Q: What does scalar-relativistic r2SCAN give for an isolated pair of neutral Mg and Sr atoms (lowest electronic state found, the interaction energy over the bare nuclei's repulsion) (remark: not checked against measurements)?
A: The screening function (0.5 Å apart) is 0.0729, the screening function (0.6 Å apart) is 0.0502, the screening function (0.7 Å apart) is 0.0347, the screening function (0.8 Å apart) is 0.0251, the screening function (0.9 Å apart) is 0.0190 and the screening function (1 Å apart) is 0.0149.

Task: estimate the optB88-vdW//rev-vdW-DF2 result for CH2C(O)CHCHCH* → CH2C(O)CHCCH* + H* on Mo(110) (remark: not checked against measurements).
Answer: reaction energy (each species adsorbed separately) -0.42 eV

Task: estimate the r2SCAN result for a gold–nitrogen defect pair (AuSi–NSi) in silicon (Si) (charge 0, C3v symmetry, atom: the defect's N, with 3 Si as neighbours) (remark: the ground state's spin is unsure; another spin is lower in r2SCAN).
Answer: single-atom (Einstein) wavenumber (stiffest axis, with all other atoms held) 585 cm-1, single-atom (Einstein) wavenumber (middle axis, with all other atoms held) 584 cm-1 and single-atom (Einstein) wavenumber (softest axis, with all other atoms held) 327 cm-1

Q: What does HSE06-D3(BJ)//r2SCAN+rVV10 give for the ligand transfer F* + Si(CH3)4 → CH3* + SiF(CH3)3, which hands CH3 to a top Al atom (originally bonded to 5 F) on surface site with coordination number 5 on α-AlF3(01-12) (surface area of 1.92 nm² per cell) (remark: not checked against measurements)?
A: The adsorption energy before reaction (negative if bound) is -0.89 eV, the reaction energy (from the separated reactants to the separated products) is 1.21 eV, the reaction energy (from the separated reactants to the adsorbed products, before desorption) is -0.49 eV and the desorption energy of the gaseous product is 1.70 eV.

Task: estimate the LAK + Boltzmann transport with a constant relaxation time result for fluorite-type PtGa2 [Fm-3m, No. 225] (relaxed using the r2SCAN functional) (remark: the same calculation in r2SCAN missed its lab check on Hall coefficients for a constant mean free path).
Answer: ordinary weak-field Hall coefficient at 295 K (negative if electron-like) 1.18 ×10⁻¹⁰ m³/C

Q: What does LAK give for CaAuAl [Pnma] (r2SCAN structure, axes b < a < c)?
A: The product ρλ of resistivity and mean free path (constant mean free path, along a) is 26.6 ×10⁻¹⁶ Ω m², the product ρλ of resistivity and mean free path (constant mean free path, along b) is 16.8 ×10⁻¹⁶ Ω m², the product ρλ of resistivity and mean free path (constant mean free path, along c) is 19.7 ×10⁻¹⁶ Ω m² and the product ρλ of resistivity and mean free path (constant mean free path, from the conductivity's mean over directions) is 20.3 ×10⁻¹⁶ Ω m².

Task: estimate the ωB97M-V/C-PCM//B3LYP-D4 result for aqueous-phase scission of the titanium–oxygen bond in Ti(OH)3-OTi(OH)3 (a molecular model for TiO2) by H3PO4 (3 extra explicit H2O, [etchant] = 1 M, incoming ligand coordinates to the metal first) (remark: this method missed its lab check; rough, as its top isn't a saddle; B3LYP-D4 and ωB97M-V disagree, so the saddle may be misplaced; the metal has fewer neighbors than in many solids, so may react far more easily than its film; the metal may hold too few waters; ωB97M-V's barriers on metals are below measured ones; forms with a further bridge, which can be much lower, were left out).
Answer: Gibbs energy barrier at 25 °C (largest rise from the reactants or any minimum reached first) 57.1 kJ/mol and log10 of the Eyring rate per bond in s⁻¹ (25 °C, 1 mol/L of etchant) 2.8

Q: What does HSE06 ΔSCF give for a Si atom (bonded to 1 H at 1.61 Å, 3 Si at 2.34 to 2.36 Å and 1 Ge at 2.61 Å; bonded to the added H; 4.4 Å into the Si0.75Ge0.25 from the interface) at interstitial H (charge -1; 3.4 Å into the Si0.75Ge0.25 from the interface) in a stack of SiO2/Si0.75Ge0.25(001) strained to Si (remark: atoms' shifts narrowly missed their lab check; one small model of the interface; the alloy is an ordered stand-in; the frozen core made Si's shifts 12% too large in test molecules)?
A: The core-level Si 2p binding-energy shift (relative to the mean line inside the Si0.75Ge0.25 without the defect) is -0.39 eV.

Q: What does optB88-vdW//rev-vdW-DF2 give for CH2CCHCH adsorbed on the Ru(10-15) surface (remark: the same calculation in rev-vdW-DF2 missed its lab check)?
A: The formation energy (against CH4(g) and H2(g)) is 2.94 eV.

Q: What does r2SCAN give for O_i in a-In-Ga-Zn-O (In:Ga:Zn = 4:2:3) (peroxide site, bond lengths at q = 0: O(1)–Ga 1.92 Å, O(1)–Zn 2.08 Å, O(2)–Zn 1.94 and 1.99 Å) (remark: a learned potential made the glass; not checked against measurements, and a related check on crystals missed; the RPA puts such levels lower in energy; one site in one model)?
A: The transition level below conduction band (0/-2) is 0.65 eV.

Task: estimate the PBEsol on HSE06 geometries result for a titanium-on-silicon substitution (TiSi) in beta-silicon nitride (charge -2, spin 1, about Cs symmetry, nucleus: Si with 4 N at 1.64 to 1.74 Å, 3.17 Å from the atom with the most spin) (remark: the isotropic part lacks core polarization).
Answer: isotropic ²⁹Si hyperfine coupling a -10.9 MHz and axial ²⁹Si hyperfine coupling b (A∥ = a + 2b) -0.74 MHz

Q: What does RPBE on rescaled PBEsol geometries give for a kink in the [011]-oriented step on the (100) surface of iridium (Ir) [Fm-3m, No. 225] (non-reconstructed (11 -2 1) vicinal model, 8.1 Å between kinks, 9.9 Å terraces) (remark: the same calculation in r2SCAN+rVV10 missed its lab check)?
A: The kink formation energy is 235 meV, the mean distance between thermal kinks (estimated at 25 °C for independent kinks) is 1300 nm, the mean distance between thermal kinks (estimated at 200 °C for independent kinks) is 43 nm and the mean distance between thermal kinks (estimated at 400 °C for independent kinks) is 8.0 nm.

Q: What does optB86b-vdW give for a 5-layer stack of WSe2 in AbA BcB AbA BcB CaC stacking (stacking written from the bottom layer up, anion sites capitalized) (remark: not checked against measurements)?
A: The valence band maximum relative to the vacuum above is -5.115 eV and the conduction band minimum relative to the vacuum above is -4.031 eV.

Task: estimate the LDA result for a rutile cell of 8 TiO2 formula units in which 1 In and 1 P occupy Ti sites (lowest-energy config. found, zero-stress cell, s.g. Cm, ideal-rutile axes a ≤ b, monodomain, const. strain, 0 K) (remark: the same calculation in r2SCAN+rVV10 missed its lab check; the cell is polar, so this may be a frozen ferroelectric's response; undoped rutile TiO2 comes out much too soft).
Answer: mean static permittivity 91.0, static permittivity along a 104, static permittivity along b 104 and static permittivity along c 64.7

Q: What does PBEsol + transition-state theory with r2SCAN vibrations give for Ni vacancy in NiSi [Pnma] (remark: the same calculation in r2SCAN missed its lab check on diffusion in compounds; a lower path may exist)?
A: The log10 of the defect's own diffusion coefficient in cm²/s at 300 °C (along a) is -22.0.

Q: What does PBEsol on r2SCAN geometries give for Nb_Au at the unstable stacking fault along the 1/6[11-2] slip path on (111) in gold (Au) [Fm-3m, No. 225] (remark: not checked against measurements)?
A: The segregation energy (on the site nearest the fault plane, negative if bound) is 0.128 eV and the segregation energy (on the lowest site near the fault, negative if bound) is 0.010 eV.